Relaxed structures from a DFT study of Cu substituting for Al at the coincidence interface of NiAl(110) with N-terminated wurtzite AlN(000-1)

They can include metastable forms and reference structures, such as a clean host or a free molecule. Learned potentials proposed many of the starting structures, and made any amorphous part.

A slab (Al97CuN44Ni54, net moment 6.8 μB), relaxed in r2SCAN with the first 38 atoms held:
196
Lattice="0 8.0993 0 -11.4542 0 0 0 0 35.66" pbc="T T F"
N -9.78 0.406 13.835
N -4.585 1.871 13.835
N -7.696 2.583 13.781
N -10.831 3.317 13.76
N -2.509 4.079 13.802
N -5.62 4.825 13.829
N -8.712 5.543 13.826
N -0.382 6.274 13.809
N -3.549 7.023 13.772
N -6.683 7.758 13.758
N -1.451 1.138 13.863
Al -2.155 5.847 14.304
Al -3.206 0.655 14.429
Al -6.334 1.389 14.372
Al -9.443 2.183 14.405
Al -10.458 5.036 14.375
Al -5.301 6.611 14.374
Al -1.115 2.923 14.454
Al -4.247 3.633 14.496
Al -7.349 4.309 14.469
Al -8.4 7.311 14.474
Al -0.059 8.02 14.504
Ni -9.267 3.592 16.743
Ni -6.362 7.704 16.664
Ni -3.523 7.71 16.779
Al -7.821 1.606 16.923
Al -4.938 1.633 16.898
Al -2.098 1.623 16.938
Ni -6.432 3.643 16.889
Ni -0.684 3.629 16.87
Ni -3.584 3.658 16.941
Ni -9.199 7.661 16.92
Al -10.706 1.596 16.952
Al -10.674 5.668 17.004
Al -7.819 5.661 16.959
Al -4.978 5.652 16.973
Al -2.094 5.662 17.019
Ni -0.631 7.693 16.954
N -6.326 1.444 6.546
N -4.242 3.665 6.541
N -10.491 5.133 6.515
N -0.078 8.073 6.5
N -3.202 0.723 6.624
N -9.449 2.194 6.63
N -1.124 2.918 6.631
N -7.366 4.394 6.619
N -2.156 5.873 6.64
N -5.283 6.606 6.553
N -8.406 7.347 6.626
Al -9.85 0.407 6.948
Al -1.402 1.105 6.947
Al -4.621 1.936 6.921
Al -5.57 4.859 6.919
Al -0.35 6.331 6.904
Al -6.606 7.797 6.928
Al -7.655 2.588 6.962
Al -10.818 3.434 6.965
Al -2.547 4.087 6.974
Al -8.801 5.559 6.953
Al -3.589 7.039 6.977
N -9.772 0.4 8.893
N -1.465 1.147 8.892
N -4.56 1.859 8.895
N -7.714 2.622 8.902
N -10.828 3.327 8.91
N -2.482 4.087 8.912
N -5.63 4.804 8.892
N -8.729 5.556 8.896
N -0.418 6.29 8.902
N -3.518 7.028 8.921
N -6.676 7.759 8.904
Al -3.197 0.696 9.441
Al -6.317 1.422 9.38
Al -9.447 2.153 9.433
Al -1.122 2.893 9.439
Al -4.247 3.627 9.395
Al -7.361 4.376 9.435
Al -10.489 5.109 9.389
Al -2.142 5.844 9.442
Al -5.292 6.57 9.38
Al -8.406 7.314 9.431
Al -0.08 8.052 9.394
N -6.322 1.446 11.326
N -9.449 2.172 11.346
N -4.25 3.654 11.337
N -10.48 5.123 11.338
N -5.29 6.594 11.326
N -8.425 7.333 11.349
N -0.082 8.081 11.344
N -3.198 0.718 11.366
N -1.13 2.911 11.353
N -7.366 4.388 11.355
N -2.156 5.861 11.37
Al -6.671 7.782 11.837
Al -9.792 0.419 11.903
Al -1.453 1.159 11.92
Al -4.584 1.901 11.886
Al -7.701 2.623 11.862
Al -10.831 3.36 11.854
Al -2.51 4.093 11.882
Al -5.62 4.839 11.889
Al -8.735 5.573 11.894
Al -0.396 6.315 11.871
Al -3.549 7.052 11.851
Al -10.671 3.627 18.893
Al -7.841 3.626 18.89
Al -4.98 3.639 18.932
Al -2.097 3.64 18.927
Al -10.669 7.684 18.94
Al -7.79 7.686 18.892
Al -4.976 7.698 18.853
Al -2.121 7.695 18.912
Ni -9.239 1.585 18.951
Ni -6.39 1.629 18.952
Ni -3.548 1.632 18.979
Ni -0.671 1.608 18.977
Ni -6.403 5.646 19
Ni -9.223 5.659 18.993
Ni -3.56 5.671 18.972
Ni -0.651 5.665 18.975
Ni -9.248 3.633 20.928
Ni -0.655 3.636 20.939
Ni -6.39 7.686 20.925
Ni -3.547 7.692 20.931
Al -10.677 1.612 20.965
Al -7.823 1.608 20.968
Al -4.971 1.613 20.968
Al -2.1 1.614 20.976
Ni -6.407 3.637 20.97
Ni -3.536 3.64 20.971
Al -10.68 5.659 20.98
Al -7.825 5.662 20.994
Al -4.966 5.666 20.982
Al -2.097 5.665 20.975
Ni -9.239 7.684 20.972
Ni -0.665 7.69 20.96
Ni -9.253 1.605 22.986
Ni -6.399 1.625 22.977
Ni -3.546 1.618 22.98
Ni -0.643 1.603 22.985
Al -10.673 3.638 22.989
Al -7.843 3.636 22.995
Al -4.977 3.637 22.995
Al -2.073 3.638 22.982
Ni -6.397 5.649 22.993
Ni -9.262 5.674 23.011
Ni -3.532 5.654 22.984
Ni -0.649 5.673 23.001
Al -10.674 7.688 22.996
Al -7.811 7.69 23.004
Al -4.978 7.688 22.987
Al -2.108 7.686 22.981
Al -2.109 1.606 24.949
Al -10.668 1.646 25.03
Al -7.817 1.607 25
Al -4.992 1.615 25.015
Ni -6.442 3.644 25.048
Ni -3.53 3.635 24.979
Ni -0.632 3.634 25.031
Al -7.818 5.672 25.002
Al -4.97 5.665 25.001
Al -2.101 5.672 24.982
Ni -3.571 7.693 25.019
Ni -0.63 7.691 25.009
Ni -9.228 3.646 25.053
Al -10.684 5.631 25.05
Ni -9.252 7.686 25.055
Ni -6.404 7.689 25.077
Ni -0.725 1.613 26.925
Ni -9.242 1.577 26.962
Ni -3.505 1.595 26.967
Ni -6.444 1.652 27.043
Al -4.922 3.636 26.965
Al -2.097 3.65 26.964
Ni -6.389 5.643 26.985
Ni -9.231 5.694 26.97
Ni -3.537 5.697 26.997
Ni -0.7 5.674 26.996
Al -2.092 7.687 26.971
Ni -10.622 3.628 27.115
Al -10.641 7.689 27.105
Al -5.027 7.706 27.118
Al -7.958 3.598 27.216
Al -7.83 7.7 27.153
Al -10.782 1.787 28.83
Ni -6.166 3.664 28.864
Ni -3.482 3.657 28.916
Ni -0.83 3.666 28.888
Al -10.661 5.487 28.89
Cu -7.831 5.517 28.897
Ni -3.463 7.701 28.905
Ni -0.741 7.707 28.89
Al -4.906 1.622 29.024
Al -4.951 5.695 29.072
Al -2.115 1.62 29.157
Al -2.112 5.693 29.158

A slab (Al97CuN44Ni54, net moment 6.8 μB), relaxed in r2SCAN with the first 38 atoms held:
196
Lattice="0 8.0993 0 -11.4542 0 0 0 0 35.66" pbc="T T F"
N -9.78 0.406 13.835
N -4.585 1.871 13.835
N -7.696 2.583 13.781
N -10.831 3.317 13.76
N -2.509 4.079 13.802
N -5.62 4.825 13.829
N -8.712 5.543 13.826
N -0.382 6.274 13.809
N -3.549 7.023 13.772
N -6.683 7.758 13.758
N -1.451 1.138 13.863
Al -2.155 5.847 14.304
Al -3.206 0.655 14.429
Al -6.334 1.389 14.372
Al -9.443 2.183 14.405
Al -10.458 5.036 14.375
Al -5.301 6.611 14.374
Al -1.115 2.923 14.454
Al -4.247 3.633 14.496
Al -7.349 4.309 14.469
Al -8.4 7.311 14.474
Al -0.059 8.02 14.504
Ni -9.267 3.592 16.743
Ni -6.362 7.704 16.664
Ni -3.523 7.71 16.779
Al -7.821 1.606 16.923
Al -4.938 1.633 16.898
Al -2.098 1.623 16.938
Ni -6.432 3.643 16.889
Ni -0.684 3.629 16.87
Ni -3.584 3.658 16.941
Ni -9.199 7.661 16.92
Al -10.706 1.596 16.952
Al -10.674 5.668 17.004
Al -7.819 5.661 16.959
Al -4.978 5.652 16.973
Al -2.094 5.662 17.019
Ni -0.631 7.693 16.954
N -6.326 1.444 6.547
N -4.243 3.665 6.54
N -10.492 5.133 6.516
N -0.078 8.073 6.5
N -3.202 0.723 6.625
N -9.449 2.193 6.63
N -1.124 2.918 6.631
N -7.367 4.394 6.619
N -2.156 5.873 6.639
N -5.283 6.605 6.553
N -8.406 7.347 6.627
Al -9.85 0.406 6.949
Al -1.402 1.105 6.947
Al -4.621 1.937 6.922
Al -5.57 4.859 6.919
Al -0.351 6.331 6.904
Al -6.606 7.796 6.928
Al -7.655 2.588 6.962
Al -10.818 3.434 6.965
Al -2.547 4.087 6.974
Al -8.801 5.559 6.953
Al -3.589 7.039 6.977
N -9.772 0.4 8.893
N -1.465 1.147 8.892
N -4.561 1.859 8.895
N -7.714 2.622 8.902
N -10.829 3.327 8.909
N -2.482 4.088 8.911
N -5.63 4.803 8.892
N -8.729 5.556 8.896
N -0.418 6.289 8.902
N -3.518 7.028 8.921
N -6.676 7.758 8.904
Al -3.197 0.696 9.441
Al -6.317 1.422 9.381
Al -9.448 2.153 9.433
Al -1.122 2.892 9.439
Al -4.247 3.627 9.396
Al -7.361 4.376 9.435
Al -10.489 5.109 9.389
Al -2.142 5.844 9.442
Al -5.292 6.569 9.381
Al -8.407 7.315 9.431
Al -0.08 8.052 9.394
N -6.322 1.447 11.326
N -9.449 2.172 11.346
N -4.251 3.654 11.337
N -10.48 5.123 11.338
N -5.29 6.594 11.326
N -8.425 7.333 11.349
N -0.082 8.081 11.344
N -3.198 0.718 11.366
N -1.13 2.912 11.353
N -7.366 4.388 11.355
N -2.156 5.861 11.37
Al -6.671 7.783 11.837
Al -9.792 0.419 11.903
Al -1.453 1.159 11.92
Al -4.584 1.901 11.886
Al -7.701 2.623 11.862
Al -10.832 3.36 11.855
Al -2.51 4.093 11.883
Al -5.62 4.839 11.889
Al -8.735 5.574 11.894
Al -0.396 6.315 11.871
Al -3.549 7.051 11.851
Ni -9.239 1.586 18.947
Ni -6.388 1.629 18.947
Al -10.671 3.628 18.892
Al -7.838 3.628 18.891
Al -4.98 3.64 18.933
Al -2.099 3.641 18.926
Al -10.669 7.684 18.941
Al -7.79 7.686 18.891
Al -4.975 7.698 18.852
Al -2.121 7.695 18.911
Ni -3.548 1.632 18.977
Ni -0.673 1.609 18.974
Ni -6.402 5.648 19.002
Ni -9.223 5.662 18.997
Ni -3.56 5.671 18.973
Ni -0.652 5.666 18.976
Ni -9.248 3.633 20.924
Ni -0.66 3.637 20.932
Ni -6.386 7.687 20.918
Ni -3.545 7.69 20.93
Al -10.681 1.612 20.959
Al -7.819 1.609 20.962
Al -4.968 1.612 20.966
Al -2.104 1.613 20.975
Ni -6.402 3.638 20.977
Ni -3.536 3.641 20.972
Al -10.681 5.66 20.983
Al -7.823 5.662 21
Al -4.963 5.666 20.988
Al -2.099 5.665 20.982
Ni -9.238 7.686 20.976
Ni -0.67 7.689 20.962
Ni -9.256 1.597 22.971
Ni -6.389 1.62 22.976
Ni -3.547 1.617 22.988
Ni -0.652 1.6 22.977
Al -10.679 3.636 22.976
Al -7.843 3.633 22.986
Al -4.972 3.636 22.999
Al -2.074 3.64 22.984
Ni -6.391 5.645 23.01
Ni -9.267 5.671 23.024
Ni -3.536 5.651 23.005
Ni -0.648 5.672 23.009
Al -10.68 7.685 22.994
Al -7.809 7.687 22.994
Al -4.97 7.686 22.978
Al -2.11 7.684 22.99
Al -2.104 1.613 24.947
Al -10.673 1.642 25.012
Al -7.817 1.61 24.982
Al -4.992 1.598 25.044
Ni -9.24 3.635 25.011
Ni -6.433 3.649 25.026
Ni -3.537 3.646 24.982
Ni -0.624 3.635 25.025
Al -7.825 5.67 25.009
Al -4.981 5.694 25.045
Al -2.087 5.674 24.992
Ni -9.252 7.687 25.042
Ni -6.403 7.691 25.012
Ni -3.565 7.694 25.017
Ni -0.62 7.688 25.016
Al -10.674 5.628 25.076
Ni -9.256 1.58 26.935
Ni -0.71 1.636 26.917
Ni -3.485 1.617 26.957
Ni -6.459 1.708 27.021
Al -4.933 3.664 26.962
Al -2.097 3.667 26.958
Ni -6.474 5.632 27.029
Ni -9.18 5.725 27.021
Ni -3.513 5.711 26.99
Ni -0.678 5.694 27.025
Al -2.095 7.706 26.961
Al -7.95 3.576 27.141
Ni -10.605 3.663 27.104
Al -10.625 7.698 27.117
Al -7.759 7.74 27.102
Cu -5.088 7.718 27.143
Al -10.775 1.827 28.821
Al -4.931 1.608 28.937
Ni -6.191 3.73 28.881
Ni -3.503 3.682 28.905
Ni -0.831 3.695 28.878
Ni -3.424 7.733 28.887
Ni -0.741 7.741 28.887
Al -10.665 5.523 28.959
Al -4.932 5.768 29.004
Al -2.115 1.656 29.148
Al -7.893 5.428 29.061
Al -2.106 5.717 29.165

A slab (Al97CuN44Ni54, net moment 6.8 μB), relaxed in r2SCAN with the first 38 atoms held:
196
Lattice="0 8.0993 0 -11.4542 0 0 0 0 35.66" pbc="T T F"
N -9.78 0.406 13.835
N -4.585 1.871 13.835
N -7.696 2.583 13.781
N -10.831 3.317 13.76
N -2.509 4.079 13.802
N -5.62 4.825 13.829
N -8.712 5.543 13.826
N -0.382 6.274 13.809
N -3.549 7.023 13.772
N -6.683 7.758 13.758
N -1.451 1.138 13.863
Al -2.155 5.847 14.304
Al -3.206 0.655 14.429
Al -6.334 1.389 14.372
Al -9.443 2.183 14.405
Al -10.458 5.036 14.375
Al -5.301 6.611 14.374
Al -1.115 2.923 14.454
Al -4.247 3.633 14.496
Al -7.349 4.309 14.469
Al -8.4 7.311 14.474
Al -0.059 8.02 14.504
Ni -9.267 3.592 16.743
Ni -6.362 7.704 16.664
Ni -3.523 7.71 16.779
Al -7.821 1.606 16.923
Al -4.938 1.633 16.898
Al -2.098 1.623 16.938
Ni -6.432 3.643 16.889
Ni -0.684 3.629 16.87
Ni -3.584 3.658 16.941
Ni -9.199 7.661 16.92
Al -10.706 1.596 16.952
Al -10.674 5.668 17.004
Al -7.819 5.661 16.959
Al -4.978 5.652 16.973
Al -2.094 5.662 17.019
Ni -0.631 7.693 16.954
N -6.326 1.444 6.546
N -4.243 3.665 6.541
N -10.492 5.133 6.516
N -0.078 8.073 6.501
N -3.202 0.723 6.625
N -9.449 2.194 6.63
N -1.124 2.918 6.631
N -7.367 4.394 6.619
N -2.156 5.873 6.64
N -5.283 6.605 6.552
N -8.406 7.347 6.627
Al -9.85 0.406 6.949
Al -1.402 1.105 6.947
Al -4.622 1.937 6.921
Al -5.57 4.859 6.919
Al -0.35 6.331 6.905
Al -6.605 7.796 6.928
Al -7.655 2.588 6.962
Al -10.818 3.434 6.965
Al -2.547 4.087 6.974
Al -8.801 5.558 6.953
Al -3.589 7.039 6.977
N -9.772 0.4 8.893
N -1.465 1.147 8.892
N -4.56 1.859 8.895
N -7.714 2.622 8.902
N -10.828 3.327 8.91
N -2.482 4.087 8.912
N -5.63 4.804 8.892
N -8.729 5.556 8.896
N -0.418 6.29 8.902
N -3.517 7.028 8.921
N -6.676 7.759 8.903
Al -3.197 0.696 9.441
Al -6.317 1.422 9.38
Al -9.447 2.153 9.433
Al -1.122 2.893 9.439
Al -4.247 3.627 9.395
Al -7.361 4.376 9.435
Al -10.489 5.109 9.389
Al -2.142 5.844 9.442
Al -5.292 6.57 9.38
Al -8.406 7.314 9.431
Al -0.08 8.052 9.394
N -6.322 1.446 11.326
N -9.449 2.172 11.346
N -4.25 3.654 11.337
N -10.48 5.123 11.338
N -5.29 6.594 11.326
N -8.425 7.333 11.349
N -0.082 8.081 11.344
N -3.198 0.718 11.366
N -1.13 2.911 11.353
N -7.366 4.388 11.355
N -2.156 5.861 11.37
Al -6.671 7.782 11.837
Al -9.792 0.419 11.903
Al -1.453 1.159 11.92
Al -4.584 1.901 11.886
Al -7.701 2.623 11.862
Al -10.831 3.36 11.855
Al -2.51 4.093 11.883
Al -5.62 4.838 11.889
Al -8.735 5.573 11.894
Al -0.396 6.315 11.871
Al -3.549 7.051 11.851
Ni -9.241 1.586 18.945
Ni -6.389 1.63 18.948
Al -10.67 3.629 18.894
Al -7.842 3.629 18.891
Al -4.98 3.641 18.931
Al -2.096 3.642 18.926
Al -10.67 7.684 18.94
Al -7.789 7.687 18.892
Al -4.976 7.698 18.855
Al -2.121 7.695 18.911
Ni -3.547 1.633 18.978
Ni -0.671 1.609 18.972
Ni -6.404 5.649 19.004
Ni -9.225 5.662 18.998
Ni -3.559 5.671 18.974
Ni -0.651 5.667 18.976
Ni -9.252 3.634 20.934
Ni -0.657 3.638 20.937
Ni -6.39 7.689 20.929
Ni -3.543 7.692 20.933
Al -10.682 1.613 20.962
Al -7.825 1.611 20.959
Al -4.969 1.614 20.962
Al -2.097 1.615 20.974
Ni -6.405 3.639 20.967
Ni -3.532 3.643 20.967
Al -10.681 5.661 20.988
Al -7.829 5.663 21
Al -4.964 5.668 20.983
Al -2.093 5.667 20.982
Ni -9.241 7.687 20.969
Ni -0.668 7.69 20.958
Ni -9.257 1.601 22.974
Ni -6.395 1.622 22.964
Ni -3.543 1.619 22.972
Ni -0.647 1.604 22.988
Al -10.679 3.638 22.99
Al -7.844 3.636 22.987
Al -4.972 3.639 22.984
Al -2.073 3.642 22.985
Ni -6.396 5.648 22.999
Ni -9.269 5.672 23.036
Ni -3.532 5.657 22.99
Ni -0.642 5.672 23.023
Al -10.68 7.688 22.991
Al -7.812 7.688 22.998
Al -4.974 7.688 22.985
Al -2.104 7.686 22.989
Al -2.118 1.615 24.944
Al -10.674 1.626 25.036
Al -7.812 1.613 24.982
Al -4.988 1.62 25.007
Ni -9.242 3.641 25.023
Ni -6.43 3.646 25.019
Ni -3.543 3.645 24.977
Ni -0.623 3.642 25.033
Al -7.817 5.668 25.015
Al -4.978 5.672 25.011
Al -2.102 5.675 24.99
Ni -9.242 7.688 25.01
Ni -3.576 7.694 25.026
Ni -0.633 7.694 25.002
Al -10.672 5.656 25.113
Ni -6.401 7.694 25.06
Ni -9.233 1.604 26.924
Ni -0.743 1.643 26.91
Ni -3.515 1.603 26.967
Ni -6.426 1.656 27.026
Al -4.941 3.655 26.968
Al -2.109 3.66 26.958
Ni -9.147 5.688 27.032
Ni -6.429 5.669 27.031
Ni -3.548 5.709 27.001
Ni -0.725 5.671 27.011
Al -2.075 7.7 26.962
Al -7.925 3.568 27.139
Ni -10.607 3.656 27.111
Cu -10.621 7.693 27.102
Al -7.87 7.736 27.11
Al -5.042 7.711 27.13
Al -10.777 1.722 28.763
Ni -6.189 3.716 28.891
Ni -3.493 3.667 28.913
Ni -0.815 3.671 28.859
Al -10.683 5.6 28.888
Ni -3.456 7.719 28.902
Ni -0.772 7.717 28.886
Al -4.915 1.644 29.021
Al -2.115 1.641 29.149
Al -7.868 5.422 29.054
Al -4.908 5.708 29.097
Al -2.105 5.695 29.167

A slab (Al97CuN44Ni54, net moment 6.8 μB), relaxed in r2SCAN with the first 38 atoms held:
196
Lattice="0 8.0993 0 -11.4542 0 0 0 0 35.66" pbc="T T F"
N -9.78 0.406 13.835
N -4.585 1.871 13.835
N -7.696 2.583 13.781
N -10.831 3.317 13.76
N -2.509 4.079 13.802
N -5.62 4.825 13.829
N -8.712 5.543 13.826
N -0.382 6.274 13.809
N -3.549 7.023 13.772
N -6.683 7.758 13.758
N -1.451 1.138 13.863
Al -2.155 5.847 14.304
Al -3.206 0.655 14.429
Al -6.334 1.389 14.372
Al -9.443 2.183 14.405
Al -10.458 5.036 14.375
Al -5.301 6.611 14.374
Al -1.115 2.923 14.454
Al -4.247 3.633 14.496
Al -7.349 4.309 14.469
Al -8.4 7.311 14.474
Al -0.059 8.02 14.504
Ni -9.267 3.592 16.743
Ni -6.362 7.704 16.664
Ni -3.523 7.71 16.779
Al -7.821 1.606 16.923
Al -4.938 1.633 16.898
Al -2.098 1.623 16.938
Ni -6.432 3.643 16.889
Ni -0.684 3.629 16.87
Ni -3.584 3.658 16.941
Ni -9.199 7.661 16.92
Al -10.706 1.596 16.952
Al -10.674 5.668 17.004
Al -7.819 5.661 16.959
Al -4.978 5.652 16.973
Al -2.094 5.662 17.019
Ni -0.631 7.693 16.954
N -6.326 1.444 6.545
N -4.243 3.665 6.541
N -10.492 5.133 6.516
N -0.078 8.073 6.5
N -3.202 0.723 6.624
N -9.449 2.193 6.63
N -1.124 2.918 6.631
N -7.367 4.394 6.618
N -2.156 5.873 6.64
N -5.283 6.605 6.553
N -8.406 7.347 6.626
Al -9.85 0.406 6.948
Al -1.402 1.105 6.947
Al -4.622 1.937 6.921
Al -5.571 4.858 6.919
Al -0.35 6.332 6.904
Al -6.605 7.797 6.928
Al -7.655 2.588 6.961
Al -10.819 3.434 6.965
Al -2.547 4.087 6.974
Al -8.801 5.558 6.953
Al -3.589 7.039 6.977
N -9.772 0.4 8.892
N -1.465 1.147 8.892
N -4.56 1.859 8.895
N -7.714 2.622 8.901
N -10.828 3.327 8.91
N -2.482 4.088 8.911
N -5.63 4.804 8.892
N -8.729 5.556 8.896
N -0.418 6.29 8.902
N -3.518 7.028 8.921
N -6.676 7.759 8.903
Al -3.197 0.696 9.441
Al -6.317 1.422 9.38
Al -9.447 2.153 9.433
Al -1.122 2.893 9.439
Al -4.247 3.627 9.395
Al -7.361 4.376 9.434
Al -10.489 5.109 9.389
Al -2.142 5.844 9.442
Al -5.292 6.57 9.381
Al -8.406 7.314 9.431
Al -0.08 8.052 9.394
N -6.322 1.446 11.326
N -9.449 2.172 11.346
N -4.25 3.654 11.337
N -10.48 5.123 11.338
N -5.29 6.594 11.326
N -8.425 7.333 11.349
N -0.082 8.081 11.344
N -3.198 0.718 11.366
N -1.13 2.911 11.352
N -7.366 4.388 11.355
N -2.156 5.861 11.37
Al -6.671 7.783 11.837
Al -9.792 0.419 11.903
Al -1.453 1.159 11.92
Al -4.585 1.901 11.886
Al -7.701 2.623 11.862
Al -10.831 3.359 11.855
Al -2.51 4.093 11.882
Al -5.62 4.839 11.889
Al -8.735 5.574 11.894
Al -0.396 6.315 11.872
Al -3.549 7.051 11.851
Ni -9.24 1.585 18.946
Ni -6.389 1.629 18.948
Al -10.669 3.628 18.892
Al -7.84 3.627 18.891
Al -4.981 3.64 18.931
Al -2.098 3.641 18.925
Al -10.669 7.685 18.941
Al -7.79 7.687 18.892
Al -4.976 7.699 18.854
Al -2.121 7.696 18.912
Ni -3.549 1.633 18.981
Ni -0.671 1.609 18.976
Ni -6.403 5.649 19
Ni -9.223 5.661 18.994
Ni -3.561 5.672 18.972
Ni -0.65 5.666 18.974
Ni -9.248 3.634 20.928
Ni -0.656 3.637 20.933
Ni -6.389 7.688 20.924
Ni -3.546 7.692 20.933
Al -10.677 1.613 20.965
Al -7.823 1.61 20.965
Al -4.973 1.613 20.969
Al -2.1 1.614 20.976
Ni -6.405 3.639 20.971
Ni -3.536 3.641 20.967
Al -10.679 5.661 20.984
Al -7.826 5.663 20.997
Al -4.967 5.667 20.985
Al -2.097 5.667 20.974
Ni -9.239 7.685 20.973
Ni -0.667 7.691 20.962
Ni -9.251 1.602 22.989
Ni -6.399 1.625 22.983
Ni -3.544 1.616 22.982
Ni -0.649 1.6 22.986
Al -10.678 3.638 22.98
Al -7.844 3.634 22.989
Al -4.972 3.639 22.989
Al -2.074 3.639 22.98
Ni -6.4 5.649 23.007
Ni -9.26 5.675 23.029
Ni -3.526 5.655 22.985
Ni -0.655 5.674 23
Al -10.678 7.688 22.995
Al -7.812 7.691 22.994
Al -4.973 7.688 22.984
Al -2.109 7.687 22.993
Al -10.672 1.65 25.024
Al -7.813 1.589 25.018
Al -4.991 1.624 25.018
Al -2.111 1.605 24.954
Ni -9.232 3.645 25.02
Ni -3.524 3.64 24.979
Ni -0.639 3.634 25.02
Ni -6.438 3.65 25.02
Al -7.821 5.687 25.027
Al -4.961 5.666 24.996
Al -2.097 5.683 24.992
Ni -9.268 7.685 25.022
Ni -6.384 7.686 25.025
Ni -3.587 7.699 25.041
Ni -0.616 7.693 25.026
Al -10.689 5.627 25.052
Ni -9.261 1.597 26.939
Ni -0.718 1.63 26.922
Ni -3.516 1.607 26.97
Ni -6.425 1.7 27.03
Al -4.931 3.655 26.967
Al -2.095 3.668 26.957
Ni -6.39 5.624 26.98
Ni -9.224 5.671 26.985
Ni -3.545 5.723 26.997
Ni -0.679 5.698 27.009
Al -2.088 7.705 26.973
Ni -10.621 3.648 27.096
Al -10.569 7.695 27.129
Cu -7.812 7.692 27.085
Al -5.12 7.721 27.15
Al -7.951 3.577 27.162
Al -10.776 1.828 28.823
Ni -3.481 3.688 28.909
Ni -0.836 3.694 28.88
Ni -6.21 3.763 28.874
Al -10.666 5.513 28.939
Al -7.826 5.621 28.93
Ni -3.481 7.739 28.886
Ni -0.722 7.74 28.878
Al -4.928 1.681 29.019
Al -2.116 1.642 29.14
Al -4.899 5.72 29.097
Al -2.099 5.735 29.153
